## CaY2Cu3 (P4/mmm, no. 123), (001) surface, top layer a half layer of Ca, then Cu
r²SCAN results
surface energy: 1.0 J/m²

## BaMgGe (P4/nmm), (100) surface, ending in BaMgGe over BaMgGe
r²SCAN results
tensile surface stress averaged over directions: 0.3 N/m

## Cu2MgSiTeSe3 (Cm, no. 8), Al on the Mg site
DD-RSH-CAM results
transition level above valence band (+1/0): 1.87 eV
transition level below conduction band (+1/0): 0.40 eV

## Th2FeB10 (Pbam), (010) surface, ending in B over B and Th
r²SCAN results
surface energy: 2.8 J/m²

## MoSi2-type FeAl2 (I4/mmm, no. 139), (001) surface, top layer Al, then Fe
r²SCAN results
outer atoms move out from slab middle (Al): 0.04 Å

## YAsP4 (P21/m), (10-1) surface, ending in As (out of YAs) over Y (out of YAs) and 2 P
r²SCAN results
surface energy: 0.8 J/m²

## Hf2N2S (Immm, no. 71), (101) surface, top layer Hf, then N, from the bulk band edges
HSE06 results
electron affinity: 1.2 eV

## silver bismuth sulfide (R-3m, no. 166), (01-12) surface, top layer a half layer of S, then AgBi, from the bulk band edges
r²SCAN results
ionization energy: 5.3 eV

## GexCd1−xSe (x = 0.625) (Pnma, no. 62), configurationally random alloy
HSE06 results
remark: The cell didn't keep the structure that is given, since its atoms moved up to 3.0 Å from their sites and it was strained by 4%, so its values are those of a distorted form
theoretical band gap with spin-orbit coupling: 1.56 eV

## MgCd3Te4 (I-42m, no. 121), (110) surface, top layer MgCdTe2, then Cd2Te2, from the bulk band edges
r2SCAN+rVV10 results
electron affinity: 4.0 eV

## C16H12NiO12 (P-1, no. 2), (1-11) surface, top layer H2O (out of H2O2), then a half layer of H, O (out of H2O2) and H2O, from the bulk band edges
HSE06 results
ionization energy: 6.5 eV

## Sn3Te4 (R-3m), (10-11) surface, ending in Te over Sn and Te
r2SCAN+rVV10 results
tensile surface stress averaged over directions: 0.6 N/m

## Zn4SeS3 (P-43m, no. 215), N on the Se site
r2SCAN with HSE06 band edges results
remark: further charges may be stable
unpaired electrons (charge 0): 1
unpaired electrons (charge -1): 0.00

## silica (Cc, no. 9), Al on the Si site, site at 0 0.13 0, multiplicity 4, Wyckoff letter a
r2SCAN with HSE06 band edges results
remark: further charges may be stable
transition level above valence band (0/-1): 2.78 eV
transition level below conduction band (0/-1): 4.72 eV

## TaPd (P4/nmm), dilute Mn solute
r²SCAN results
remark: it replaces Ta
heat of solution at saturation: 0.67 eV
change of volume: -2.4 Å³ per solute atom
solute moment: 4.0 μB

## La3Os2O10 (C2/m, no. 12), (111) surface, top layer a half layer of O, then O, La, OsO, O and O, from the bulk band edges
HSE06 results
ionization energy: 5.8 eV